- LaScPtNiZn4 (space group Amm2): PBEsol+DMFT largest lasting moment of a d shell in the paramagnet 0.035 μB, largest instantaneous moment of a d shell 0.909 μB, mass enhancement of the quasiparticles 1.034